DFT results

According to BLYP, Li2Ta3N5 (C2/m, monoclinic) has a density of states within about 0.4 eV of the Fermi energy of 0.177 states/eV per atom.
At the SCAN+rVV10 level, copper on the chromium site in L12 CrPt3 (Pm-3m, cubic) (1 out of 8) (remark: doubtful) shows a net magnetic moment of the simulation cell (spin only) of 21.52 Bohr magnetons.
At the DFT-r2SCAN level, manganese on the zirconium site in Zr4Co7Ge6 (Im-3m, cubic) (doped with 25% manganese) (remark: doubtful) shows a density of states within about 0.4 eV of the Fermi energy of 0.434 states/eV per atom and a net magnetic moment of the simulation cell (spin only) of 4.181 Bohr magnetons.
According to DFT-HSE06, the ordered Ga0.25Al0.75As0.75Sb0.25 (11-20) surface (P3m1, trigonal) (slab thickness = 8.2 Å) has an average nearest-neighbor distance ⟨d_NN⟩ of 2.455 Å, a distance between the top and bottom atomic planes of the slab of 7.209 Å and a minimum nearest-neighbour distance of 2.401 Å.
At the DFT-PBEsol level, the FeRhPdZn (110) surface (F-43m, cubic) (slab thickness = 4.2 Å) shows a work function of 4.8 eV.
According to r2SCAN-L, Rb2KMnF6 (I4/m, tetragonal) has a maximum local spin moment of 3.640 Bohr magnetons.
At the PBEsol+DMFT level, VMnFeGa (F-43m, cubic) shows a maximum long-time d-shell magnetic moment in the paramagnetic phase of 1.320 Bohr magnetons, a largest instantaneous d-electron local moment of 2.394 Bohr magnetons and a quasiparticle mass enhancement of 2.141.
According to PET-OMat-S (machine-learned potential), Mg3Ni2In2 (R-3m) has a min. optical phonon freq. at Γ (imag. as negative) of 71.92 cm^-1.
According to DFT-r2SCAN, neutral interstitial mercury in Pd5HgAs (P4/mmm, tetragonal) (cell size N_atoms = 28) has a largest host-atom relaxation distance of 0.159 Å.
At the DFT-r2SCAN level, the SrAu3Sn2 (100) surface (C2/m, monoclinic) (slab thickness = 8.3 Å) (remark: doubtful) shows a density of states within about 0.2 eV of the Fermi energy of 0.248 states/eV per atom.
According to DFT-PBEsol, a neutral silicon vacancy (site 5 of 7) in Ti3WGeSi7 (P2, monoclinic) (cell size N_atoms = 36) has a density of states within about 0.4 eV of the Fermi energy of 0.376 states/eV per atom.
At the DFT-HSE06 level, barium indium oxide (C2/m, monoclinic) shows a ΔH_f of -2.1 eV per atom.
At the DFT-HSE06 level, the HgBiAs (11-20) surface (P3m1, trigonal) (slab thickness = 6.1 Å) shows a calculated minimum direct band gap of 0.968 eV.
According to optB88-vdW, aluminum on the silicon site (site 1 of 3) in NbTi5Si6 (Immm, orthorhombic) (1 out of 12) has a density of states within about 0.4 eV of the Fermi energy of 0.591 states/eV per atom.
According to DFT-HSE06, a neutral Zn vacancy in AuCu5Zn2 (Pbam) (32-atom cell) has a density of states within about 0.4 eV of the Fermi energy of 0.223 states/eV per atom.
At the PET-OMat-S (machine-learned potential) level, Mn2AlGaGe2 (Imma) shows a bulk modulus B_0 of 114 GPa.
At the r2SCAN+SOC level, gallium on the germanium site (next to 1 C) in ordered Ge2.5Si4.5C (Pmm2, orthorhombic) (1 out of 20) shows a density of states within about 0.4 eV of the Fermi energy of 0.075 states/eV per atom.
At the MS1 level, Cs6Sn2Bi3Sb3 (P1) (remark: doubtful: it includes the strain energy of another functional's geometry) shows a ΔH_f of -0.4 eV per atom.
At the DFT-r2SCAN level, Cs2PdTe2 (Immm) shows a volume of 39 Å^3/atom.
At the DFT-PBEsol level, the CaRuNiGa2 (100) surface (I-4m2, tetragonal) (slab thickness = 8.3 Å) shows a work function of 4.0 eV.
At the vdW-DF3-opt1 level, the (110) surface of NiAu3 (P4/mmm) (10.2 Å film) shows a density of states within about 0.2 eV of the Fermi energy of 0.826 states/eV per atom.
According to SevenNet-0 (machine-learned potential), S substituting for O (site 2 of 3) in BaO6Cl2 (Fdd2) (1 in 24) has a ΔE_sub of 1.9 eV.
At the mBEEF level, a 2D sheet of TaSnS4 (C2/m, monoclinic) (1L) (remark: doubtful) shows a work function of 5.9 eV.
According to rev-vdW-DF2, Y2Pd3RhGe4 (C222) has a density of states within about 0.4 eV of the Fermi energy of 0.502 states/eV per atom.
At the PBE0-1/3 level, LiCaCl3 (R3c, rhombohedral) shows a calculated maximum bandgap in the neighbourhood of the Fermi energy of 8.606 eV and a calculated ε(lowest unoccupied) − ε(highest occupied) of 8.606 eV.
According to MACE-MPA-0 (machine-learned potential), silicon on the aluminum site in YGaAl2 (P4/mmm, tetragonal) (1 out of 16) has a ΔE_sub of 0.2 eV.
According to OFR2, BiSbP2Te6 (Cm, monoclinic) (remark: doubtful: it includes the strain energy of another functional's geometry) has a ΔH_f of 0.0 eV per atom.
At the DFT (LDA) level, FeCuSb2Te2 (Pmc21) (remark: not the ground state; doubtful: it includes the strain energy of another functional's geometry) shows a ΔH_f of 0.2 eV per atom.
According to PET-OMAD-S (machine-learned potential), the (10-10) surface of MgPdGa (P-62m) (14.9 Å film) has a specific surface energy of 1.1 J/m^2.
According to DFT-HSE06, rhenium on the cobalt site in CsCl-type cobalt monosilicide (1 out of 16) has a density of states within about 0.4 eV of the Fermi energy of 0.127 states/eV per atom, a spin polarization near the Fermi level of 41.38 %, a net magnetic moment of the simulation cell (spin only) of 13.57 Bohr magnetons and a maximum local spin moment of 1.101 Bohr magnetons.
At the DFT (LDA) level, a 2D sheet of CdGeBr4 (C2/m, monoclinic) (1L) shows an ionisation energy of 6.7 eV.
According to DFT-r2SCAN, a neutral sulfur vacancy (next to 3 Mg and 1 Zn) in Mg2CdZn3S6 (Cm, monoclinic) (48-atom cell, μ_i = μ_i(pure element)) has a formation energy E_f of 4.5 eV.